Calculated properties

cubic ZrNi2Sb (space group Fm-3m) | DFT-PBEsol | lattice parameter along the a axis: 6.237 Å | mass per unit volume: 9.045 g cm⁻³ | average distance from each atom to its closest neighbor: 2.701 Å
NaInS2 (space group R-3m) | DFT-PBEsol | lattice parameter along the a axis: 3.800 Å | unit-cell parameter c: 19.90 Å | mass per unit volume: 4.042 g cm⁻³ | average distance from each atom to its closest neighbor: 2.694 Å [experimental value: a = 3.803, c = 19.89 Å (α-NaFeO2 type, X-ray diffraction)]
rhombohedral B5AlN4P2 (space group R3), ε_biax = +0.5% in the (0001) plane | hybrid DFT (HSE06) | lattice parameter along the a axis: 4.958 Å | unit-cell parameter c: 15.07 Å | mass per unit volume: 3.091 g cm⁻³ | average distance from each atom to its closest neighbor: 1.627 Å | shortest B nearest-neighbour distance: 1.476 Å | longest B bond length in the first coordination shell: 1.694 Å
orthorhombic lithium oxide (space group Pnma), P = 12 GPa | hybrid DFT (HSE06) | lattice parameter along the a axis: 4.873 Å | lattice constant b: 2.966 Å | unit-cell parameter c: 5.597 Å | mass per unit volume: 2.453 g cm⁻³ | average distance from each atom to its closest neighbor: 1.879 Å | shortest O nearest-neighbour distance: 1.862 Å [experimental value: Li2O (Fm-3m) at ambient pressure: density = 2.013 g/cm³ (given as specific gravity)]
cubic CmO2 (space group Fm-3m) | DFT-PBEsol | lattice parameter along the a axis: 5.352 Å | mass per unit volume: 12.09 g cm⁻³ | average distance from each atom to its closest neighbor: 2.318 Å | shortest Cm nearest-neighbour distance: 2.318 Å | longest Cm bond length in the first coordination shell: 2.318 Å
tetragonal Zr3Pd5 (space group P4/mmm), uniaxial strain ε = +2.25% along [110] | DFT (r2SCAN) | lattice parameter along the a axis: 3.496 Å | unit-cell parameter c: 11.64 Å | mass per unit volume: 9.406 g cm⁻³ | average distance from each atom to its closest neighbor: 2.780 Å | shortest Pd nearest-neighbour distance: 2.744 Å | longest Pd bond length in the first coordination shell: 2.989 Å
orthorhombic CAuClSe (space group Cmcm), ε_biax = -1.5% in the (010) plane | HSE06+D3 | lattice parameter along the a axis: 4.089 Å | lattice constant b: 17.24 Å | unit-cell parameter c: 6.532 Å | mass per unit volume: 4.665 g cm⁻³ | average distance from each atom to its closest neighbor: 1.856 Å | shortest Au nearest-neighbour distance: 1.884 Å
orthorhombic CaCdCu4O6 (space group Pmm2), ε_biax = +0.5% in the (001) plane | DFT (r2SCAN) | lattice parameter along the a axis: 4.052 Å | lattice constant b: 10.16 Å | unit-cell parameter c: 3.517 Å | mass per unit volume: 5.766 g cm⁻³ | average distance from each atom to its closest neighbor: 1.941 Å | shortest O nearest-neighbour distance: 1.867 Å
monoclinic silicon (space group C2/m), ε_biax = +2.4% in the (010) plane | hybrid DFT (HSE06) | lattice parameter along the a axis: 14.18 Å | lattice constant b: 3.805 Å | unit-cell parameter c: 6.482 Å | mass per unit volume: 2.149 g cm⁻³ | average distance from each atom to its closest neighbor: 2.367 Å | shortest Si nearest-neighbour distance: 2.342 Å [experimental value: unstrained Si (diamond type, Fd-3m): density = 2.33 g/cm³]
orthorhombic carbon dioxide (space group Pbcn), P = 0.5 GPa | HSE06+D3 | lattice parameter along the a axis: 4.761 Å | lattice constant b: 6.289 Å | unit-cell parameter c: 5.840 Å | mass per unit volume: 1.672 g cm⁻³ | average distance from each atom to its closest neighbor: 1.162 Å | shortest O nearest-neighbour distance: 1.162 Å [experimental value: CO2 (dry ice, Pa-3) at ambient pressure: density = 1560 kg/m³]
monoclinic V7Mo2 (space group C2/m), P = 6 GPa | DFT (r2SCAN) | lattice parameter along the a axis: 9.427 Å | lattice constant b: 3.001 Å | unit-cell parameter c: 8.991 Å | mass per unit volume: 7.534 g cm⁻³ | average distance from each atom to its closest neighbor: 2.568 Å | shortest V nearest-neighbour distance: 2.558 Å
rhombohedral Ti3Mo2C2N3 (space group R3m), P = 8 GPa | DFT (r2SCAN) | lattice parameter along the a axis: 2.996 Å | unit-cell parameter c: 37.49 Å | mass per unit volume: 6.865 g cm⁻³ | average distance from each atom to its closest neighbor: 2.106 Å | shortest Mo nearest-neighbour distance: 2.114 Å | longest Mo bond length in the first coordination shell: 2.235 Å